Computed values

* SrSnF₆ (Fm3̄m), (001) facet, 13.1 Å film: DFT-HSE06 ionisation energy 10.6 eV
* Ta2Ru5As (Pbam), (100) surface, 5.4 Å film: DFT-r2SCAN surface formation energy 2.7 J/m2
* AlGaP₂Te₄Se₄ (P1): MACE-MPA-0 (machine-learned potential) ΔHf -0.2 eV atom⁻¹
* La₂ZnPtO₆ (R3̄): DFT-PBEsol Debye temperature from elastic constants 356.7 K
* YRhZn (P31m), neutral Zn antisite on the Y site (ZnY), 27-atom cell, from the pure elements: DFT-PBEsol formation energy 1.9 eV
* V₂WGe₆ (C222): DFT-r2SCAN mean density of states in a window of roughly ±0.4 eV centred on EF 0.439 states/eV per atom
* In₄Ta₃NbO₁₆ (C2): DFT-r2SCAN density 7.683 g/cc, ⟨dNN⟩ 1.961 Å, a-axis length 9.679 Å, unit cell dimension b 11.58 Å, c lattice constant 7.080 Å, lattice angle β of the conventional cell 132.6 degrees
* InTaO₄ (C2/m): WC (remark: doubtful: it includes the strain energy of another functional's geometry) ΔHf -2.4 eV atom⁻¹
* NbGa (I4₁/amd), (001) facet, 9.8 Å film: DFT-r2SCAN mean density of states in a window of roughly ±0.2 eV centred on EF 0.347 states/eV per atom
* Rb4SSe (P4/mmm), (101) surface, 18.0 Å film: DFT (LDA) (remark: doubtful: it includes the strain energy of another functional's geometry) surface formation energy 0.2 J/m2
* BaSrPtGe (R3m), (112̄0) facet, 11.0 Å film: DFT-r2SCAN calculated energy gap 0.0 eV
* WMn₄Al (F4̄3m), Re at the Mn position (ReMn), 1 in 16: DFT-PBEsol mean density of states in a window of roughly ±0.4 eV centred on EF 1.203 states/eV per atom, DOS spin polarization near EF 7.77 %, largest local magnetic moment (spin contribution) 0.612 μ_B